{"compound": "polar orthorhombic (Pca21) ZrO2 with Ce on 12.5% of the cation sites", "system": "(111) film at +2% biaxial strain, one quasi-random Zr28Ce4O64 cell", "method": "HSE06 on r²SCAN+rVV10 geometries", "remark": "not checked against measurements", "calculated band gap Eg (counting any defect levels) [eV]": 3.75}